First-principles data

crystal, system, theory, remark, s-projected atomic spin population (PAW sphere) [electrons], l = 1 projected spin population in the atom's PAW augmentation sphere [electrons], on-site d spin population (PAW sphere) [electrons]
a-InGaZnO4 (cooling rate 3 K/ps), "In atom (neighbours O at 2.00, 2.01, 2.11, 2.35 and 2.58 Å; nearest metal In at 3.36 Å; 4.61 Å from the defect) at an O vacancy (charge +1; the missing O was bonded to 3 Ga; nearest metals Ga at 1.9 Å, Ga at 1.9 Å, Ga at 2.2 Å, Ga at 2.9 Å and Zn at 3.4 Å)", r2SCAN meta-GGA, a learned potential made the glass; this form is never the stable one in HSE06, -0.001, -0.001, 0.001